Computed values

Task: estimate the rev-vdW-DF2 result for CH3CHCHCCH adsorbed on Mo(321) (remark: this method missed its lab check).
Answer: binding energy to the surface (negative if bound) -4.62 eV and formation energy relative to CH$_4$(g) and H$_2$(g) 2.72 eV

Q: What does vdW-DF2 give for NbCl5 adsorbed on bare Co(0001) (coverage 1.19 per nm², intact) (remark: the same calculation in r2SCAN+rVV10 missed its lab check)?
A: The ΔE$_{ads}$ (negative means binding) is -1.65 eV.

Q: What does rev-vdW-DF2//r2SCAN+rVV10 give for H$_2$S on mono-F-terminated Si(100)-(2×1), both dimer atoms carrying one F each (coverage 0.85 per nm², intact) (remark: not checked against measurements)?
A: The ΔE$_{ads}$ (negative means binding) is -0.28 eV.

Q: What does optB88-vdW//rev-vdW-DF2 give for cyclo[C(CHCH3)CHCHCHCH] adsorbed on Ru(10-11) (remark: the same calculation in rev-vdW-DF2 missed its lab check)?
A: The binding energy to the surface (negative if bound) is -3.73 eV and the formation energy relative to CH$_4$(g) and H$_2$(g) is 4.49 eV.

Task: estimate the rev-vdW-DF2//r2SCAN+rVV10 result for BuSH adsorbed on fluorinated monoclinic HfO2(-111), with 18.3 F per nm² (coverage 0.76 per nm², intact) (remark: not checked against measurements; the surface is metastable, as it has a lower form; a bond of the surface opens).
Answer: ΔE$_{ads}$ (negative means binding) -0.84 eV

Task: estimate the r2SCAN+rVV10 result for MoO$_2$Cl$_2$ on fluorinated bixbyite In$_2$O$_3$(111) (3.4 bridging F/nm²) (coverage 0.56 per nm², intact) (remark: not checked against measurements; a bond of the surface opens).
Answer: ΔE$_{ads}$ (negative means binding) -1.92 eV

Q: What does rev-vdW-DF2//r2SCAN+rVV10 give for aniline adsorbed on bare Si0.5Ge0.5(100), with buckled dimers (p(2×2)) (coverage 0.82 per nm², intact) (remark: the same calculation in r2SCAN+rVV10 missed its lab check; one random arrangement of the alloy)?
A: The ΔE$_{ads}$ (negative means binding) is -1.38 eV.

Task: estimate the r2SCAN+rVV10 result for TiCp(NMe2)3 adsorbed on α-cristobalite SiO2(101) with 4.9 single silanols per nm² (coverage 0.61 per nm², intact) (remark: this method missed its lab check).
Answer: ΔE$_{ads}$ (negative means binding) -1.07 eV